Computed values

Q: What does rMS-RPBEl give for neutral antisite Pd on the Sb sublattice (10-fold site) in Sr3Pd4Sb4 in Pmmm (33-atom cell)?
A: The average DOS within approximately ±0.4 eV of the Fermi level is 0.361 states/eV per atom.

Task: estimate the DFT (PBEsol) result for a neutral Y vacancy defect in La2YSc in Cm (36-atom cell).
Answer: average DOS within approximately ±0.4 eV of the Fermi level 1.502 states/eV per atom

Q: What does SOGGA give for the neutral C interstitial in MnPd8 in I4/mmm (27-atom cell)?
A: The average DOS within approximately ±0.4 eV of the Fermi level is 1.075 states/eV per atom, the near-EF spin polarization is 12.39 %, the net spin magnetisation per cell is 14.41 Bohr magnetons and the maximum site-projected spin moment is 3.798 Bohr magnetons.

Task: estimate the r²SCAN+SOC result for Ta5WAl2C4 in P-3m1.
Answer: average DOS within approximately ±0.4 eV of the Fermi level 0.300 states/eV per atom

Task: estimate the DFT (LDA) result for a neutral Zn-on-Ag antisite in Y5AgZn2 in Fmmm (32-atom cell).
Answer: average DOS within approximately ±0.4 eV of the Fermi level 1.204 states/eV per atom

Q: What does hybrid DFT (HSE06) give for a neutral Au vacancy (site 1 of 2) in MgAu6Ag in P-6m2 (24-atom cell)?
A: The average DOS within approximately ±0.4 eV of the Fermi level is 0.227 states/eV per atom.

Q: What does hybrid DFT (HSE06) give for Sn substituting for In in Ti6In2N in P4/mmm (1 in 8)?
A: The average DOS within approximately ±0.4 eV of the Fermi level is 0.784 states/eV per atom.

Q: What does DFT (PBEsol) give for a neutral O vacancy defect (site 2 of 4) in CaNbSi2O7 in C2 (33-atom cell)?
A: The average DOS within approximately ±0.4 eV of the Fermi level is 0.463 states/eV per atom.

Task: estimate the DFT (PBEsol) result for TaNb2Co9 in P4/mmm.
Answer: average DOS within approximately ±0.4 eV of the Fermi level 1.085 states/eV per atom

Task: estimate the DFT (r2SCAN) result for Co substituting for Pd (8-fold site) in Ti3Pd4 in R-3 (1 in 16).
Answer: average DOS within approximately ±0.4 eV of the Fermi level 0.957 states/eV per atom

Task: estimate the optB88-vdW result for MgZr2As2 in P4/mbm.
Answer: average DOS within approximately ±0.4 eV of the Fermi level 0.540 states/eV per atom

Q: What does DFT (PBEsol) give for a neutral Si vacancy defect (site 2 of 3) in TiNbNi2Si4 in P4mm (32-atom cell)?
A: The average DOS within approximately ±0.4 eV of the Fermi level is 0.623 states/eV per atom.

Q: What does DFT (r2SCAN) give for NbTi2SiC4 in Pm (remark: doubtful: the cells may differ in a second way, such as a distortion that only some of them made, so their differences needn't come from the stated change)?
A: The average DOS within approximately ±0.4 eV of the Fermi level is 0.361 states/eV per atom.

Task: estimate the DFT (PBEsol) result for Ag3PtAu4Al8 in P1 (remark: doubtful).
Answer: average DOS within approximately ±0.4 eV of the Fermi level 0.223 states/eV per atom

Q: What does DFT (PBEsol) give for CoSnPb in P4/mbm?
A: The average DOS within approximately ±0.4 eV of the Fermi level is 0.743 states/eV per atom.

Q: What does hybrid DFT (HSE06) give for V3Ru in Cmcm?
A: The average DOS within approximately ±0.4 eV of the Fermi level is 0.467 states/eV per atom.